DFT results

Crystal & System & Functional & Remark & ν̃_harm [cm^-1] \\
\hline
α-cristobalite SiO2(101) with 4.9 single silanols per nm² & band of the O-H stretch of weakly hydrogen-bonded OH bonded to Si (one mode per cell) at the reacting site after the step Si-O-H* + HfCl4 → Si-O-HfCl3* + HCl (earlier: SiCl4 binds at O-H and loses Cl as HCl, then H2O replaces the grafted group's Cl with OH, releasing HCl (three times)), 1.6 nm² cell & rev-vdW-DF2 & such values missed their lab check in r2SCAN+rVV10; the product may have lower forms & 3455 \\